Simulation summary

adsorbed Co monomer at a type-B step (triangular microfacet) on Cu(111); r2SCAN+rVV10; E(step foot) − E(terrace): -0.771 eV